Calculated properties

r2SCAN+rVV10 run on C19H15NO5 (space group P-1) finished: ⟨V_Bader⟩(C) = 9.7 Å^3, ⟨V_Bader⟩(H) = 6.3 Å^3, ⟨V_Bader⟩(O) = 15.9 Å^3, ⟨V_Bader⟩(N) = 11.1 Å^3
r2SCAN+rVV10 run on Ra(OH)Br·2H2O (space group P4/nmm) finished: ⟨V_Bader⟩(Ra) = 28.9 Å^3, ⟨V_Bader⟩(O) = 16.6 Å^3, ⟨V_Bader⟩(H) = 1.8 Å^3, ⟨V_Bader⟩(Br) = 38.5 Å^3
r2SCAN+rVV10 run on InSe3 (space group P1) finished: ⟨V_Bader⟩(In) = 20.9 Å^3, ⟨V_Bader⟩(Se) = 31.0 Å^3
r2SCAN+U+rVV10 run on MgMn3Br8 (space group R-3m) finished: ⟨V_Bader⟩(Mg) = 5.9 Å^3, ⟨V_Bader⟩(Mn) = 12.1 Å^3, ⟨V_Bader⟩(Br) = 34.9 Å^3
r2SCAN+U run on Li2Fe2TiO5 (space group P1) finished: ⟨V_Bader⟩(Li) = 2.8 Å^3, ⟨V_Bader⟩(Fe) = 8.9 Å^3, ⟨V_Bader⟩(Ti) = 6.9 Å^3, ⟨V_Bader⟩(O) = 12.4 Å^3
r2SCAN run on HfCoP (space group P21/m) finished: ⟨V_Bader⟩(Hf) = 12.3 Å^3, ⟨V_Bader⟩(Co) = 11.7 Å^3, ⟨V_Bader⟩(P) = 16.2 Å^3
r2SCAN+rVV10 run on Ca8NiCu2 (space group C2/m) finished: ⟨V_Bader⟩(Ca) = 25.9 Å^3, ⟨V_Bader⟩(Ni) = 54.5 Å^3, ⟨V_Bader⟩(Cu) = 43.2 Å^3
r2SCAN run on HfCrSi2 (space group Pbam) finished: ⟨V_Bader⟩(Hf) = 13.3 Å^3, ⟨V_Bader⟩(Cr) = 11.2 Å^3, ⟨V_Bader⟩(Si) = 16.7 Å^3
r2SCAN run on TaAu8 (space group I4/mmm) finished: ⟨V_Bader⟩(Ta) = 14.2 Å^3, ⟨V_Bader⟩(Au) = 18.2 Å^3
r2SCAN run on Mg2ZnWN4 (space group I-42m) finished: ⟨V_Bader⟩(Mg) = 5.2 Å^3, ⟨V_Bader⟩(Zn) = 11.4 Å^3, ⟨V_Bader⟩(W) = 11.9 Å^3, ⟨V_Bader⟩(N) = 16.8 Å^3
r2SCAN+rVV10 run on Ce(NH3)6(BH4)3 (space group P21212) finished: ⟨V_Bader⟩(N) = 15.4 Å^3, ⟨V_Bader⟩(H) = 6.4 Å^3, ⟨V_Bader⟩(Ce) = 18.0 Å^3, ⟨V_Bader⟩(B) = 3.7 Å^3
r2SCAN run on Sc2(CO3)3 (space group I213) finished: ⟨V_Bader⟩(Sc) = 8.9 Å^3, ⟨V_Bader⟩(C) = 3.2 Å^3, ⟨V_Bader⟩(O) = 14.6 Å^3
r2SCAN+rVV10 run on In2S5 (space group Cc) finished: ⟨V_Bader⟩(In) = 17.5 Å^3, ⟨V_Bader⟩(S) = 26.0 Å^3
r2SCAN run on ScZrNi2Al4 (space group Amm2) finished: ⟨V_Bader⟩(Sc) = 11.4 Å^3, ⟨V_Bader⟩(Zr) = 15.4 Å^3, ⟨V_Bader⟩(Ni) = 25.7 Å^3, ⟨V_Bader⟩(Al) = 11.8 Å^3
r2SCAN+U run on RbBe2MoF8 (space group R-3) finished: ⟨V_Bader⟩(Rb) = 26.9 Å^3, ⟨V_Bader⟩(Be) = 1.3 Å^3, ⟨V_Bader⟩(Mo) = 12.6 Å^3, ⟨V_Bader⟩(F) = 15.4 Å^3
r2SCAN+U run on Mo2P4O15 (space group P21) finished: ⟨V_Bader⟩(Mo) = 9.9 Å^3, ⟨V_Bader⟩(P) = 2.8 Å^3, ⟨V_Bader⟩(O) = 16.5 Å^3
r2SCAN+U run on CuMn7(PO4)12 (space group P1) finished: ⟨V_Bader⟩(Cu) = 7.5 Å^3, ⟨V_Bader⟩(Mn) = 6.5 Å^3, ⟨V_Bader⟩(P) = 2.8 Å^3, ⟨V_Bader⟩(O) = 14.4 Å^3
r2SCAN+rVV10 run on Tl3U3NpS8 (space group R-3m) finished: ⟨V_Bader⟩(Tl) = 31.5 Å^3, ⟨V_Bader⟩(U) = 20.9 Å^3, ⟨V_Bader⟩(Np) = 20.6 Å^3, ⟨V_Bader⟩(S) = 30.0 Å^3
r2SCAN+U run on Cu5Cr2O10 (space group P-1) finished: ⟨V_Bader⟩(Cu) = 10.7 Å^3, ⟨V_Bader⟩(Cr) = 7.5 Å^3, ⟨V_Bader⟩(O) = 13.3 Å^3
r2SCAN+rVV10 run on BiIrI6 (space group C2) finished: ⟨V_Bader⟩(Bi) = 24.6 Å^3, ⟨V_Bader⟩(Ir) = 18.6 Å^3, ⟨V_Bader⟩(I) = 44.2 Å^3
r2SCAN run on SrV2O6 (space group C222) finished: ⟨V_Bader⟩(Sr) = 17.1 Å^3, ⟨V_Bader⟩(V) = 7.6 Å^3, ⟨V_Bader⟩(O) = 16.3 Å^3
r2SCAN run on Tl2GeF4 (space group Fmm2) finished: ⟨V_Bader⟩(Tl) = 31.0 Å^3, ⟨V_Bader⟩(Ge) = 19.5 Å^3, ⟨V_Bader⟩(F) = 15.8 Å^3
r2SCAN+U run on CaNi3(P2O7)2 (space group P21/c) finished: ⟨V_Bader⟩(Ca) = 12.6 Å^3, ⟨V_Bader⟩(Ni) = 9.0 Å^3, ⟨V_Bader⟩(P) = 2.8 Å^3, ⟨V_Bader⟩(O) = 13.7 Å^3
r2SCAN+rVV10 run on Sr3Y3MgSe8 (space group R-3m) finished: ⟨V_Bader⟩(Sr) = 19.1 Å^3, ⟨V_Bader⟩(Y) = 15.5 Å^3, ⟨V_Bader⟩(Mg) = 6.4 Å^3, ⟨V_Bader⟩(Se) = 37.9 Å^3
r2SCAN+rVV10 run on ScTa2S6 (space group C2/m) finished: ⟨V_Bader⟩(Sc) = 9.7 Å^3, ⟨V_Bader⟩(Ta) = 12.1 Å^3, ⟨V_Bader⟩(S) = 25.4 Å^3
r2SCAN run on Mg2Ir2P (space group P4/mbm) finished: ⟨V_Bader⟩(Mg) = 5.8 Å^3, ⟨V_Bader⟩(Ir) = 25.6 Å^3, ⟨V_Bader⟩(P) = 17.2 Å^3
r2SCAN run on La2Pd4ZnGe3 (space group P-4m2) finished: ⟨V_Bader⟩(La) = 21.8 Å^3, ⟨V_Bader⟩(Pd) = 20.5 Å^3, ⟨V_Bader⟩(Zn) = 14.4 Å^3, ⟨V_Bader⟩(Ge) = 18.0 Å^3
r2SCAN run on YCoZn2 (space group Cmcm) finished: ⟨V_Bader⟩(Y) = 15.9 Å^3, ⟨V_Bader⟩(Co) = 16.4 Å^3, ⟨V_Bader⟩(Zn) = 18.1 Å^3
r2SCAN run on TaAl7 (space group Fm-3m) finished: ⟨V_Bader⟩(Ta) = 21.9 Å^3, ⟨V_Bader⟩(Al) = 15.1 Å^3
r2SCAN+U run on K2ZnNiF6 (space group Fm-3m) finished: ⟨V_Bader⟩(K) = 17.4 Å^3, ⟨V_Bader⟩(Zn) = 8.2 Å^3, ⟨V_Bader⟩(Ni) = 8.5 Å^3, ⟨V_Bader⟩(F) = 13.2 Å^3
r2SCAN run on Mg7Ag2Ga (space group P3m1) finished: ⟨V_Bader⟩(Mg) = 8.7 Å^3, ⟨V_Bader⟩(Ag) = 51.7 Å^3, ⟨V_Bader⟩(Ga) = 49.7 Å^3
r2SCAN run on RuRhInSn (space group Pmmm) finished: ⟨V_Bader⟩(Ru) = 17.8 Å^3, ⟨V_Bader⟩(Rh) = 17.7 Å^3, ⟨V_Bader⟩(In) = 14.6 Å^3, ⟨V_Bader⟩(Sn) = 15.9 Å^3